Calculated properties

At the r2SCAN molecular dynamics level, the recoil ejection of HfF2 from the surface of monoclinic HfO2 (-111) slab, initially bare and then modified by exchanging O for 2 F (10.7 per nm²) (E_recoil = 10.88 eV applied to HfF2 as a whole along the outward surface normal, 4 Hf-F surface bonds, Hf 1.63 Å below the topmost atom, 1.31 nm² cell, 0 K, single trajectory, desorbing fragment = kicked atoms and any ligands dragged along, minus those lost) (remark: may be off, as the trajectory didn't conserve energy well) shows a spin moment integrated in the departing fragment's atomic spheres at 16.85 fs of 0.00 μB, a spin moment integrated in the departing fragment's atomic spheres at 34.72 fs of 0.00 μB, a spin moment integrated in the departing fragment's atomic spheres at 55.72 fs of 0.00 μB, a spin moment integrated in the departing fragment's atomic spheres at 82.72 fs of 0.00 μB, a spin moment integrated in the departing fragment's atomic spheres at 109.72 fs of 0.00 μB and a spin moment integrated in the departing fragment's atomic spheres at 147.46 fs of 0.00 μB. According to r2SCAN molecular dynamics, the recoil ejection of MoN from the surface of initially bare Mo(110), then modified (added N: 7.2 per nm²) (kick along the outward normal to the group MoN as a whole with ligands that it shared with its neighbours, which has 10 Mo-Mo, 1 Mo-N and 2 N-Mo bonds to the surface and whose Mo lies 1.01 Å below the highest atom, 0.84 nm² cell at 0 K, one trajectory after a recoil of 16.71 eV, the departing fragment being the kicked atoms with any ligands that hung on them, less any that have broken away) has a spin moment integrated in the departing fragment's atomic spheres at 92.17 fs of 3.83 μB, a spin moment integrated in the departing fragment's atomic spheres at 111.72 fs of 4.09 μB, a spin moment integrated in the departing fragment's atomic spheres at 132.5 fs of 4.48 μB and a spin moment integrated in the departing fragment's atomic spheres at 151.83 fs of 3.95 μB.